First-principles data

Ga2LaPt (001) in Cmcm, 8.6 Å film by mTASK => work function 3.3 eV
GeTe4Y5 (001) in I4/m, 6.0 Å film by r2SCAN+rVV10 => work function 3.3 eV
AlPdRhZn (110) in P4mm, 8.5 Å film by DFT (LDA) => work function 5.1 eV
B3Os2 (10-10) in P6_3/mmc, 7.6 Å film by DFT-HSE06 => work function 5.3 eV
Au5CuSn4 (110) in I4, 5.9 Å film by DFT-r2SCAN => work function 4.4 eV
Pt4Rh (10-11) in R-3m, 9.5 Å film by AM05 => work function 5.4 eV
Mo2Ti (0001) in P-3m1, 8.3 Å film by DFT (LDA) => work function 4.2 eV
C3Hf2Zr (110) in I4/mmm, 6.9 Å film by r2SCAN+SOC => work function 3.8 eV